First-principles data

MoTiLa2N4 [P-6m2, No. 187], Ti_Mo⁰, 32-site supercell, all Δμ = 0 relative to the elemental phases; r2SCAN (remark: doubtful: it includes the strain energy of another functional's geometry); energy of formation -2.46 eV
wurtzite magnesium telluride [P6_3mc, No. 186], O_i⁰, supercell of 36 atoms, under magnesium-rich conditions; MACE-MPA-0 (machine-learned potential); energy of formation -1.40 eV
zinc orthotellurate [R3, No. 146], V_Zn⁰ (site 3 of 3), 40-site supercell, all Δμ = 0 relative to the elemental phases; r2SCAN; energy of formation 6.10 eV
SnSiGe2 [Pmn2_1, No. 31], Ge_i⁰, 32-site supercell, all Δμ = 0 relative to the elemental phases; MACE-MPA-0 (machine-learned potential); energy of formation 2.18 eV
TaP2 [I4/mmm], neutral Ta-on-P antisite, 27-atom cell, P-rich; PBE; energy of formation 2.79 eV
WMoSe3Te [P3m1], neutral Se vacancy (site 1 of 3), 24-atom cell, from the pure elements; rev-vdW-DF2; energy of formation 3.26 eV
Mg2GeSiO6 [R3, No. 146], V_Ge⁰, 40-site supercell, all Δμ = 0 relative to the elemental phases; PBE+D3(BJ) (remark: doubtful: it includes the strain energy of another functional's geometry); energy of formation 10.47 eV
CuAu-ordered Ga2PAs, V_As⁰, +1% biaxial (001) strain, 32-atom supercell, elemental reference states; WC (remark: doubtful: it includes the strain energy of another functional's geometry); energy of formation 3.49 eV
thallium(I) iodide [I4/mmm, No. 139], V_I⁰, 32-atom supercell at +1% equibiaxial strain parallel to (001), I-rich growth conditions; r2SCAN (remark: doubtful: it includes the strain energy of another functional's geometry); energy of formation 3.24 eV
AgCoSi4 [R-3m, No. 166], Ag_i⁰, 24-site supercell, all Δμ = 0 relative to the elemental phases; PBE (remark: doubtful: it includes the strain energy of another functional's geometry); energy of formation 0.81 eV
AlSc3YN5 [Cm, No. 8], V_Sc⁰ (site 1 of 3), 50-site supercell, all Δμ = 0 relative to the elemental phases; r²SCAN+D3(BJ) (remark: doubtful: it includes the strain energy of another functional's geometry); energy of formation 9.81 eV
Al3GaZn2O8 [P1, No. 1], Al_Zn⁰ (site 2 of 2), 28-site supercell, all Δμ = 0 relative to the elemental phases; LDA (remark: doubtful: it includes the strain energy of another functional's geometry); energy of formation -1.93 eV
Sc4YN5 [C2/m, No. 12], V_N⁰ (next to 4 Sc and 2 Y), 30-site supercell, all Δμ = 0 relative to the elemental phases; PET-OMat-S+D3(BJ) (machine-learned potential); energy of formation 3.70 eV
Ga3AlAsSb3 [R3m], neutral Sb-on-As antisite, 32-atom cell, from the pure elements; SevenNet-l3i5 (machine-learned potential); energy of formation 0.53 eV
Ge3Si3N8 [P-6, No. 174], Ge_i⁰, 28-site supercell, all Δμ = 0 relative to the elemental phases; PBE; energy of formation 5.29 eV
Sn2Hf2S7Te [Cm, No. 8], V_S⁰ (site 3 of 5), 24-site supercell, all Δμ = 0 relative to the elemental phases; BLYP (remark: doubtful: it includes the strain energy of another functional's geometry); energy of formation 0.91 eV
Al6NbTa [P4/mmm, No. 123], Al_Ta⁰, 32-site supercell, all Δμ = 0 relative to the elemental phases; PBE; energy of formation 2.43 eV
Si3CGe2 [P3m1], neutral Ge vacancy (site 2 of 2), 24-atom cell, from the pure elements; MACE-MPA-0 (machine-learned potential); energy of formation 1.23 eV
Zn5MgO6 [R3, No. 146], V_Zn⁰ (site 2 of 3), 24-site supercell, all Δμ = 0 relative to the elemental phases; MACE-MPA-0 (machine-learned potential); energy of formation 4.87 eV
ReMoNb2S8 [Pmm2, No. 25], V_Nb⁰ (site 2 of 2), 24-site supercell, all Δμ = 0 relative to the elemental phases; LDA (remark: doubtful: it includes the strain energy of another functional's geometry); energy of formation 7.63 eV
1T-PtSe2 [P-3m1], neutral Pt vacancy, 27-atom cell, Pt-rich; PBEsol (remark: doubtful: it includes the strain energy of another functional's geometry); energy of formation 2.11 eV
In4P3N [P-43m, No. 215], V_P⁰, 32-site supercell, all Δμ = 0 relative to the elemental phases; PBEsol (remark: doubtful: it includes the strain energy of another functional's geometry); energy of formation 1.90 eV
NiTaSi [F-43m, No. 216], Si_Ni⁰, 24-site supercell, all Δμ = 0 relative to the elemental phases; MACE-MPA-0 (machine-learned potential); energy of formation 3.04 eV
AlGa2P2Sb [P3m1, No. 156], V_Sb⁰, 24-site supercell, all Δμ = 0 relative to the elemental phases; MACE-MPA-0 (machine-learned potential); energy of formation 1.35 eV
ZnPt6Li [P4/mmm, No. 123], V_Pt⁰ (next to 2 Li, 8 Pt and 2 Zn), 32-site supercell, all Δμ = 0 relative to the elemental phases; MACE-MPA-0 (machine-learned potential); energy of formation 1.54 eV
BaTiSi3O9 [P-6c2], neutral Ba interstitial, 28-atom cell, from the pure elements; MACE-MPA-0+D3(BJ) (machine-learned potential); energy of formation -1.19 eV
Ge2Si5 [Cm, No. 8], Ge_Si⁰ (site 2 of 10), supercell of 42 atoms, under silicon-rich conditions; PBE (remark: doubtful: it includes the strain energy of another functional's geometry); energy of formation 0.02 eV
NbTaP2 [Cm, No. 8], V_Nb⁰ (site 2 of 3), 36-site supercell, all Δμ = 0 relative to the elemental phases; MACE-MPA-0 (machine-learned potential); energy of formation 3.03 eV
rock-salt cadmium(II) oxide, V_Cd⁰, supercell of 32 atoms, under oxygen-rich conditions; SevenNet-l3i5 (machine-learned potential); energy of formation 0.87 eV
SiC4 [R3m, No. 160], V_C⁰ (site 1 of 8), supercell of 40 atoms, under silicon-rich conditions; PBE (remark: doubtful); energy of formation 4.06 eV
lithium hexafluoroferrate(III) [P-31m, No. 162], V_Li⁰ (site 1 of 2), 30-site supercell, all Δμ = 0 relative to the elemental phases; LDA; energy of formation 5.29 eV
NiGa2S4 [C2/m], neutral Ga vacancy, 28-atom cell, from the pure elements; MACE-MPA-0 (machine-learned potential) (remark: doubtful: it includes the strain energy of another functional's geometry); energy of formation 1.84 eV